Simulation summary

Q: What does transition-state theory on r2SCAN+rVV10 give for the reaction [C2H2N3]* + HfCp(NMe2)3 → NMe2* + [C2H2N3]Hf(C5H5)(NMe2)2 (HfCp(NMe2)3 = (cyclopentadienyl)tris(dimethylamido)hafnium) at a full inhibitor layer of 1,2,4-triazole (bound by triazole + OH* → C2H2N3* + H2O; 3.4 per nm²), less one molecule per cell, on a-SiO2 slab with 4.1 surface OH per nm² (1.45 nm² cell, gas at 10 Pa) (remark: not checked against measurements; a higher saddle may lie on the way; an unconfirmed saddle; one patch of a glass that a learned potential made; the by-product is still bonded; the slab has a lower form; with estimated vibrations)?
A: The log10 of the net rate per site in s⁻¹, ignoring competing reactions (150 °C) is -1.6, the log10 of the net rate per site in s⁻¹, ignoring competing reactions (250 °C) is -2.0 and the log10 of the net rate per site in s⁻¹, ignoring competing reactions (350 °C) is -2.3.

Task: estimate the transition-state theory on r2SCAN+rVV10 result for the reaction [C4H10O3Si]H* + HfCp(NMe2)3 → [C4H10O3Si]Hf(C5H5)(NMe2)2* + HNMe2 (HfCp(NMe2)3 = (cyclopentadienyl)tris(dimethylamido)hafnium) at a full inhibitor layer of butyltrihydroxysilane (bound by Si(nBu)(OH)3 + OH* → SiC4H11O3* + H2O; 4.2 per nm²), less one molecule per cell, on amorphous HfO2 with 6.7 OH per nm² (1.19 nm² cell, gas at 10 Pa) (remark: not checked against measurements; an unconfirmed saddle; one patch of a glass that a learned potential made; the reference layer relaxed to a lower form; the separated products may be too high; with estimated vibrations).
Answer: log10 of the net rate per site in s⁻¹, ignoring competing reactions (150 °C) 3.8, log10 of the net rate per site in s⁻¹, ignoring competing reactions (250 °C) 2.4 and log10 of the net rate per site in s⁻¹, ignoring competing reactions (350 °C) 1.4

Task: estimate the transition-state theory on rev-vdW-DF2//r2SCAN+rVV10 result for the reaction MoCl5 → MoCl4* + Cl* at a full inhibitor layer of (dimethylamino)trimethylsilane (bound by SiMe3(NMe2) → SiC5H14N* + ½ H2; 1.9 per nm²), less one molecule per cell, on bare Ru(0001) (1.57 nm² cell, gas at 10 Pa) (remark: not checked against measurements; its electronic state is in doubt; other bonds change too; the product can fall back, so it assumes a further step that takes 1 s; with estimated vibrations).
Answer: log10 of the net rate per site in s⁻¹, ignoring competing reactions (250 °C) 1.9, log10 of the net rate per site in s⁻¹, ignoring competing reactions (400 °C) 1.6 and log10 of the net rate per site in s⁻¹, ignoring competing reactions (550 °C) 1.4

Q: What does transition-state theory on rev-vdW-DF2//r2SCAN+rVV10 give for the reaction Si-H* + Ru(tmm)(CO)3 → Si-Ru(CO)3(tmm·H)* (Ru(tmm)(CO)3 = tricarbonyl(trimethylenemethane)ruthenium) on Si0.5Ge0.5(100)(2×1) at 1 ML H coverage (one H on each dimer atom) (1.22 nm² cell, gas at 10 Pa) (remark: this method missed its lab check on sticking probabilities; from a constrained structure, not a true saddle; one random arrangement of the alloy; with estimated vibrations)?
A: The log10 of the net rate per site in s⁻¹, ignoring competing reactions (150 °C) is -17.3, the log10 of the net rate per site in s⁻¹, ignoring competing reactions (250 °C) is -14.1, the log10 of the net rate per site in s⁻¹, ignoring competing reactions (350 °C) is -12.0 and the log10 of the net rate per site in s⁻¹, ignoring competing reactions (450 °C) is -10.5.

Task: estimate the transition-state theory on r2SCAN+rVV10 result for the reaction O-H* + Hf(OiPr)4 → O-Hf(OiPr)3* + iPrOH (Hf(OiPr)4 = tetraisopropoxohafnium) on a-Ta2O5 slab with 4.7 surface OH per nm² (1.27 nm² cell, gas at 10 Pa) (remark: this method missed its lab check on sticking probabilities; an upper limit; no saddle was found; one patch of a glass that a learned potential made; the adsorbed molecule has a nearly broken bond; the path is probably at a poor site; the slab has a lower form).
Answer: log10 of the net rate per site in s⁻¹, ignoring competing reactions (150 °C) 4.1, log10 of the net rate per site in s⁻¹, ignoring competing reactions (250 °C) 4.1, log10 of the net rate per site in s⁻¹, ignoring competing reactions (350 °C) 4.0 and log10 of the net rate per site in s⁻¹, ignoring competing reactions (450 °C) 4.0

Q: What does transition-state theory on optB88-vdW//r2SCAN+rVV10 give for the reaction HfCp(NMe2)3 → C11H22HfN3* + H* (by C-H scission; HfCp(NMe2)3 = (cyclopentadienyl)tris(dimethylamido)hafnium) at a full inhibitor layer of butyl(dimethylamino)dimethylsilane (bound by SiMe2(nBu)(NMe2) → SiC8H20N* + ½ H2; 1.3 per nm²) on clean (111) surface of copper (1.48 nm² cell, gas at 10 Pa) (remark: not checked against measurements; a product has no bond to the surface, and might desorb; assumes that the H is carried off; with estimated vibrations)?
A: The log10 of the net rate per site in s⁻¹, ignoring competing reactions (150 °C) is -4.0, the log10 of the net rate per site in s⁻¹, ignoring competing reactions (250 °C) is -3.8 and the log10 of the net rate per site in s⁻¹, ignoring competing reactions (350 °C) is -3.6.

Task: estimate the transition-state theory on r2SCAN+rVV10 result for the reaction [C5H4N]* + Mo(PhEt)2 → [C5H4N]Mo(PhEt)* + PhEt (Mo(PhEt)2 = bis(ethylbenzene)molybdenum) at a full inhibitor layer of pyridine (bound by pyridine → C5H4N* + ½ H2; 4.7 per nm²), less one molecule per cell, on clean (110) surface of tungsten (1.48 nm² cell, gas at 10 Pa) (remark: not checked against measurements; a spectator ligand has slipped on or left its metal; a structure isn't fully relaxed; from a constrained structure, not a true saddle; the top may be a constrained point on the way into the layer; with estimated vibrations).
Answer: log10 of the net rate per site in s⁻¹, ignoring competing reactions (150 °C) -16.3, log10 of the net rate per site in s⁻¹, ignoring competing reactions (250 °C) -13.0 and log10 of the net rate per site in s⁻¹, ignoring competing reactions (350 °C) -11.4

Q: What does transition-state theory on r2SCAN+rVV10 give for the reaction SiH4 → SiH3* + H* on clean germanium (100) surface with p(2×2) ordering of buckled dimers (1.28 nm² cell, gas at 10 Pa) (remark: this method missed its lab check on sticking probabilities; a lower path may exist; the product can fall back, so it assumes a further step that takes 1 s)?
A: The log10 of the net rate per site in s⁻¹, ignoring competing reactions (150 °C) is -0.2, the log10 of the net rate per site in s⁻¹, ignoring competing reactions (250 °C) is 0.2, the log10 of the net rate per site in s⁻¹, ignoring competing reactions (350 °C) is 0.5 and the log10 of the net rate per site in s⁻¹, ignoring competing reactions (450 °C) is 0.1.

Task: estimate the transition-state theory on r2SCAN+rVV10 result for the reaction [C4H8O]* + Ru(PhEt)(Et-chd) → [C4H8O]Ru(PhEt)* + Et-chd (Ru(PhEt)(Et-chd) = (1-ethyl-1,4-cyclohexadiene)(ethylbenzene)ruthenium) at a full inhibitor layer of butanal (bound by butanal → C4H8O*; 0.9 per nm²) on amorphous Si3N4 with 4.3×10¹⁴ cm⁻² NH2 and 4.3×10¹⁴ cm⁻² NH (1.16 nm² cell, gas at 10 Pa) (remark: not checked against measurements; a spectator ligand has slipped on or left its metal; from a constrained structure, not a true saddle; its edge-sharing tetrahedra may be unusually reactive; one patch of a glass that a learned potential made; the constraint may raise the top; the slab has a lower form; with estimated vibrations).
Answer: log10 of the net rate per site in s⁻¹, ignoring competing reactions (150 °C) -32.8, log10 of the net rate per site in s⁻¹, ignoring competing reactions (250 °C) -26.5 and log10 of the net rate per site in s⁻¹, ignoring competing reactions (350 °C) -22.2

Q: What does transition-state theory on r2SCAN+rVV10 give for the reaction O-H* + MoCl5 → O-MoCl4* + HCl on TiN(111) + 1 ML O (next-layer N sites) + 1/3 ML H (on O) (0.93 nm² cell, gas at 10 Pa) (remark: this method missed its lab check on sticking probabilities; includes a rearrangement of the surface; the saddle may be that of another motion)?
A: The log10 of the net rate per site in s⁻¹, ignoring competing reactions (150 °C) is 2.7, the log10 of the net rate per site in s⁻¹, ignoring competing reactions (250 °C) is 4.1, the log10 of the net rate per site in s⁻¹, ignoring competing reactions (350 °C) is 4.1 and the log10 of the net rate per site in s⁻¹, ignoring competing reactions (450 °C) is 4.1.

Q: What does transition-state theory on rev-vdW-DF2//r2SCAN+rVV10 give for the reaction MoF6 → MoF4* + F* + F* (in which further bonds part too) on clean (110) surface of molybdenum (1.12 nm² cell, gas at 10 Pa) (remark: this method missed its lab check on sticking probabilities; other bonds change too; with estimated vibrations)?
A: The log10 of the net rate per site in s⁻¹, ignoring competing reactions (150 °C) is 4.2, the log10 of the net rate per site in s⁻¹, ignoring competing reactions (250 °C) is 4.2, the log10 of the net rate per site in s⁻¹, ignoring competing reactions (350 °C) is 4.2 and the log10 of the net rate per site in s⁻¹, ignoring competing reactions (450 °C) is 4.1.

Q: What does transition-state theory on r2SCAN+rVV10 give for the reaction O-H* + MoO2Cl2 → O-MoO2Cl* + HCl at a full inhibitor layer of bis(dimethylamino)dimethylsilane (bound by SiMe2(NMe2)2 + H* → SiC4H12N* + C2H7N; 2.0 per nm²) on a-TiO2 slab with 4.1 surface OH per nm² (1.46 nm² cell, gas at 10 Pa) (remark: not checked against measurements; one patch of a glass that a learned potential made; with estimated vibrations)?
A: The log10 of the net rate per site in s⁻¹, ignoring competing reactions (250 °C) is 0.0, the log10 of the net rate per site in s⁻¹, ignoring competing reactions (400 °C) is 0.0 and the log10 of the net rate per site in s⁻¹, ignoring competing reactions (550 °C) is 0.0.

Q: What does transition-state theory on r2SCAN+rVV10 give for the reaction N-H* + Ru(PhEt)(Et-chd) → N-Ru(Et-chd)(PhEt·H)* (Ru(PhEt)(Et-chd) = (1-ethyl-1,4-cyclohexadiene)(ethylbenzene)ruthenium) on AlN(0001) with θ(NH2) = 0.75 and θ(NH3) = 0.25 per top-layer Al atom (1.00 nm² cell, gas at 10 Pa) (remark: this method missed its lab check on sticking probabilities; a lower path may exist; crowded by its periodic images; includes a surface proton's move; the polar slab has an unscreened field; the product can fall back, so it assumes a further step that takes 1 s; with estimated vibrations)?
A: The log10 of the net rate per site in s⁻¹, ignoring competing reactions (150 °C) is -30.2, the log10 of the net rate per site in s⁻¹, ignoring competing reactions (250 °C) is -26.4, the log10 of the net rate per site in s⁻¹, ignoring competing reactions (350 °C) is -24.8 and the log10 of the net rate per site in s⁻¹, ignoring competing reactions (450 °C) is -23.7.

Q: What does transition-state theory on optB88-vdW//r2SCAN+rVV10 give for the reaction MoCl4* + H2 → MoHCl3* + HCl on Cu2O(100) with 5.6 bridging OH per nm² (a model of copper's native oxide), carrying the product of O-H* + MoCl5 → O-MoCl4* + HCl (1.43 nm² cell, gas at 10 Pa) (remark: not checked against measurements; a lower path may exist)?
A: The log10 of the net rate per site in s⁻¹, ignoring competing reactions (150 °C) is -11.4, the log10 of the net rate per site in s⁻¹, ignoring competing reactions (250 °C) is -8.7, the log10 of the net rate per site in s⁻¹, ignoring competing reactions (350 °C) is -6.9 and the log10 of the net rate per site in s⁻¹, ignoring competing reactions (450 °C) is -5.6.

Task: estimate the transition-state theory on optB88-vdW//r2SCAN+rVV10 result for the reaction O-H* + MoO2Cl2 → O-MoO2Cl* + HCl at a full inhibitor layer of butanoic acid (bound by nPrCOOH + OH* → C4H7O2* + H2O; 4.5 per nm²) on a-Al2O3 slab with 7.2 surface OH per nm² (1.11 nm² cell, gas at 10 Pa) (remark: not checked against measurements; from a constrained structure, not a true saddle; one patch of a glass that a learned potential made; the constraint may raise the top; the slab has a lower form; the true top may be higher; with estimated vibrations).
Answer: log10 of the net rate per site in s⁻¹, ignoring competing reactions (250 °C) -19.3, log10 of the net rate per site in s⁻¹, ignoring competing reactions (400 °C) -15.1 and log10 of the net rate per site in s⁻¹, ignoring competing reactions (550 °C) -12.3

Q: What does transition-state theory on r2SCAN+rVV10 give for the reaction Hf(NMe2)4 → Hf(NMe2)3* + NMe2* (Hf(NMe2)4 = tetrakis(dimethylamido)hafnium) at a full inhibitor layer of acetylacetone (enol) (bound by Hacac → C5H7O2* + ½ H2; 2.4 per nm²) on clean (111) surface of platinum (1.67 nm² cell, gas at 10 Pa) (remark: not checked against measurements; from a constrained structure, not a true saddle; other bonds change too; the inhibitors move aside, over an unknown barrier; the product can fall back, so it assumes a further step that takes 1 s; with estimated vibrations)?
A: The log10 of the net rate per site in s⁻¹, ignoring competing reactions (150 °C) is -14.6, the log10 of the net rate per site in s⁻¹, ignoring competing reactions (250 °C) is -15.2 and the log10 of the net rate per site in s⁻¹, ignoring competing reactions (350 °C) is -15.6.

Task: estimate the transition-state theory on ωB97M-V//r2SCAN+rVV10 result for the reaction [C4H10O3P]H* + Ru(EtCp)2 → [C4H10O3P]Ru(EtCp)* + EtCpH (Ru(EtCp)2 = bis(ethylcyclopentadienyl)ruthenium) at a full inhibitor layer of butylphosphonic acid (bound by BuPO3H2 + OH* → PC4H10O3* + H2O; 4.5 per nm²), less one molecule per cell, on hydroxylated monoclinic ZrO2(-111) with 4.5 bridging OH nm⁻² (1.33 nm² cell, gas at 10 Pa) (remark: not checked against measurements; from a constrained structure, not a true saddle; the reference layer relaxed to a lower form; with estimated vibrations).
Answer: log10 of the net rate per site in s⁻¹, ignoring competing reactions (150 °C) -28.8, log10 of the net rate per site in s⁻¹, ignoring competing reactions (250 °C) -23.7 and log10 of the net rate per site in s⁻¹, ignoring competing reactions (350 °C) -20.2

Q: What does transition-state theory on HSE06-D3(BJ)//r2SCAN+rVV10 give for the reaction O-H* + Ru(C6H6)(chd) → O-Ru(chd)(C6H6·H)* (Ru(C6H6)(chd) = (benzene)(1,3-cyclohexadiene)ruthenium) on native oxide of tungsten, modeled as amorphous WO3 with 4.1 OH per nm² (1.46 nm² cell, gas at 10 Pa) (remark: r2SCAN+rVV10 missed its lab check on sticking probabilities; a lower path may exist; one patch of a glass that a learned potential made; the product can fall back, so it assumes a further step that takes 1 s; with estimated vibrations)?
A: The log10 of the net rate per site in s⁻¹, ignoring competing reactions (150 °C) is -6.4, the log10 of the net rate per site in s⁻¹, ignoring competing reactions (250 °C) is -8.1, the log10 of the net rate per site in s⁻¹, ignoring competing reactions (350 °C) is -9.3 and the log10 of the net rate per site in s⁻¹, ignoring competing reactions (450 °C) is -10.1.

Task: estimate the transition-state theory on rev-vdW-DF2//r2SCAN+rVV10 result for the reaction [C6H5N]H* + Hf(NMe2)4 → [C6H5N]Hf(NMe2)3* + HNMe2 (Hf(NMe2)4 = tetrakis(dimethylamido)hafnium) at a full inhibitor layer of aniline (bound by aniline + OH* → C6H6N* + H2O; 4.3 per nm²) on amorphous InGaZnO4 with 6.9 OH per nm² (1.16 nm² cell, gas at 10 Pa) (remark: not checked against measurements; a higher saddle may lie on the way; from a constrained structure, not a true saddle; one patch of a glass that a learned potential made; the slab has a lower form; with estimated vibrations).
Answer: log10 of the net rate per site in s⁻¹, ignoring competing reactions (150 °C) -36.0, log10 of the net rate per site in s⁻¹, ignoring competing reactions (250 °C) -30.2 and log10 of the net rate per site in s⁻¹, ignoring competing reactions (350 °C) -26.3